Computed values

PtS2, free-standing 2D crystal / HSEsol / theoretical minimum vertical band gap 2.826 eV